At the transition-state theory on r²SCAN-D4//PBE0-D3(BJ) level, the gas-phase reaction Hf(OMe)4 → HfH(OMe)3 + HCHO (remark: not checked against measurements; the saddle lies below the separated products) shows a common logarithm of the unimolecular rate coefficient in the high-pressure limit (s⁻¹), 200 °C of -11.8, a common logarithm of the unimolecular rate coefficient in the high-pressure limit (s⁻¹), 300 °C of -7.2 and a common logarithm of the unimolecular rate coefficient in the high-pressure limit (s⁻¹), 400 °C of -3.9.

According to transition-state theory on ωB97M(2)//PBE0-D3(BJ), the gas-phase reaction TaH(OMe)4 → Ta(OMe)3 + MeOH (remark: not checked against measurements; the saddle lies below the separated products) has a common logarithm of the unimolecular rate coefficient in the high-pressure limit (s⁻¹), 200 °C of -12.1, a common logarithm of the unimolecular rate coefficient in the high-pressure limit (s⁻¹), 300 °C of -7.6 and a common logarithm of the unimolecular rate coefficient in the high-pressure limit (s⁻¹), 400 °C of -4.4.

According to transition-state theory on ωB97M(2)//PBE0-D3(BJ), the gas-phase reaction Al(iPr)Cl2 → AlHCl2 + propene (remark: not checked against measurements) has a common logarithm of the unimolecular rate coefficient in the high-pressure limit (s⁻¹), 200 °C of -4.7, a common logarithm of the unimolecular rate coefficient in the high-pressure limit (s⁻¹), 300 °C of -1.6 and a common logarithm of the unimolecular rate coefficient in the high-pressure limit (s⁻¹), 400 °C of 0.5.

According to transition-state theory on CCSD(T)//PBE0-D3(BJ), the gas-phase reaction SiH3(NsBu2) → SiH2 + HNsBu2 (remark: not checked against measurements) has a common logarithm of the unimolecular rate coefficient in the high-pressure limit (s⁻¹), 200 °C of -17.2, a common logarithm of the unimolecular rate coefficient in the high-pressure limit (s⁻¹), 300 °C of -11.9 and a common logarithm of the unimolecular rate coefficient in the high-pressure limit (s⁻¹), 400 °C of -8.2.